{"compound": "Sr₃Al₂Bi₄", "space_group": "C2/c", "system": "(110) facet, top layer a half layer of Sr, then Bi", "method": "r2SCAN+rVV10", "surface energy σ [J m-2]": 0.65}
{"compound": "Ta₂O₃(TeO₃)₂", "space_group": "P2₁/c", "system": "Hᵢ defect", "method": "r2SCAN with HSE06 band edges", "remark": "further charges may be stable", "(+1/-1) level relative to the valence band maximum [eV]": 3.59, "(+1/-1) level's depth below the conduction band minimum [eV]": 1.08}
{"compound": "Mg4Ni", "space_group": "I4/m", "system": "(310) surface, ending in Mg over Mg and Ni", "method": "r2SCAN", "average surface stress (fxx + fyy)/2 (positive in tension) [N/m]": 1.1}
{"compound": "KTb₂CuS₄", "space_group": "Cmcm", "system": "(100) facet, top layer KTb₂CuS₄, then KTb₂CuS₄, from the bulk band edges", "method": "HSE06", "remark": "4f levels left out", "conduction band minimum below the vacuum level [eV]": 3.19}